Simulation summary

Hf3RhCo2Al3 [#157], V_Al^{×}, calculated in a cell of 27 atoms
functional: r2SCAN meta-GGA
electronic DOS in a window of about ±0.4 eV centered on the Fermi energy: 0.599 states/eV per atom

Nb5W4Al(101) surface [#123], film thickness 6.4 Å
functional: r2SCAN meta-GGA
electronic DOS in a window of about ±0.2 eV centered on the Fermi energy: 0.974 states/eV per atom

BaGaAlTe4 [P4/nbm], (100) surface, 4.2 Å film
functional: r2SCAN+D4
electron affinity (EA): 3.30 eV

LiFeO3 [#148]
functional: DFT (PBEsol)
computed maximum bandgap in the neighbourhood of the Fermi energy: 0.747 eV
computed electronic gap between occupied and empty levels: 0.747 eV

Ge3Si5C6 [#1], N_C (site 6 of 6), 1/12 substitution
functional: HSE06 hybrid DFT
remark: doubtful: the cell isn't fully relaxed
electronic DOS in a window of about ±0.4 eV centered on the Fermi energy: 0.057 states/eV per atom

YScCS(11-20) surface [#160], film thickness 7.1 Å
functional: DFT (PBEsol)
electron affinity (EA): 2.88 eV

infinite-layer SrCuO2 [P4/mmm]
functional: BEEF-vdW
electronic DOS in a window of about ±0.4 eV centered on the Fermi energy: 0.203 states/eV per atom

Ga2Al5As2Sb5 [#160], Ga_Sb^{×} (site 5 of 5), calculated in a cell of 42 atoms
functional: r2SCAN meta-GGA
computed electronic gap between occupied and empty levels: 0.000 eV

MgCN2 [P63/mmc], (11-20) surface, 4.9 Å film
functional: DFT (PBEsol)
surface energy per unit area: 0.83 J/m2

SrInP(100) surface [#129], film thickness 8.6 Å
functional: DFT (PBEsol)
electronic DOS in a window of about ±0.2 eV centered on the Fermi energy: 0.358 states/eV per atom

CdIn2GeO6 [#146], Ne_i^{×}, calculated in a cell of 40 atoms
functional: WC
computed maximum bandgap in the neighbourhood of the Fermi energy: 0.982 eV
computed electronic gap between occupied and empty levels: 0.982 eV

CoPtB2 [C2/m]
functional: HSE06 hybrid DFT
computed VBM–CBM gap: 0.00 eV